Computed values

Calculations on Ga5P4As (R3m) with GGA-PBEsol (remark: without LO-TO splitting) yield a top optical phonon of 378 cm⁻¹.
Calculations on AgCu$_5$ (P4/mmm) (external pressure of 10 GPa) with GGA-PBEsol (remark: without LO-TO splitting) yield a top optical phonon of 282 cm⁻¹.
Calculations on F$_6$HfSr (Fm-3m) with GGA-PBEsol (remark: without LO-TO splitting) yield a top optical phonon of 620 cm⁻¹.
Calculations on L12 Pd$_3$Pt (Pm-3m) (-3% (001) biaxial strain) with PET-OMat-S (machine-learned potential) (remark: without LO-TO splitting) yield a top optical phonon of 222 cm⁻¹.
With PET-OMat-S (machine-learned potential), we obtain for SeTe$_3$Ti$_4$ (C2) (remark: without LO-TO splitting) a top optical phonon of 271 cm⁻¹.
With r²SCAN, we obtain for B$_2$BaHfO$_6$ (R-3) (remark: without LO-TO splitting) a top optical phonon of 1263 cm⁻¹.
With GGA-PBEsol, we obtain for Cu$_5$Sb (C2/m) (remark: without LO-TO splitting) a top optical phonon of 228 cm⁻¹.
Calculations on K4TeSe (P4/mmm) (on the lattice of Rb4TeSe) with PET-OMAD-S (machine-learned potential) (remark: without LO-TO splitting) yield a top optical phonon of 129 cm⁻¹.
Calculations on double perovskite Ba$_2$InO$_6$Ta with PET-MAD-S 1.6 (machine-learned potential) (remark: without LO-TO splitting) yield a top optical phonon of 810 cm⁻¹.
Calculations on CsAuZnTe2 (Cmme) with GGA-PBEsol (remark: without LO-TO splitting) yield a top optical phonon of 194 cm⁻¹.
Calculations on Cu2ZnSiSeSTe2 (Cm) with MACE-MPA-0 (machine-learned potential) (remark: without LO-TO splitting) yield a top optical phonon of 377 cm⁻¹.
Calculations on Hg$_3$MgNiRh (C2/m) (external pressure of 4 GPa) with GGA-PBEsol (remark: without LO-TO splitting) yield a top optical phonon of 334 cm⁻¹.
With r²SCAN, we obtain for SSc$_2$ (P-3m1) (remark: without LO-TO splitting) a top optical phonon of 335 cm⁻¹.
With GGA-PBEsol, we obtain for AlNaSi (P4/nmm) (remark: without LO-TO splitting) a top optical phonon of 398 cm⁻¹.
With SevenNet-0 (machine-learned potential), we obtain for HfInSn (Cmcm) (remark: without LO-TO splitting) a top optical phonon of 134 cm⁻¹.
Calculations on Au$_3$Pt (P4/mmm) with PET-OMAD-S (machine-learned potential) (remark: without LO-TO splitting) yield a top optical phonon of 164 cm⁻¹.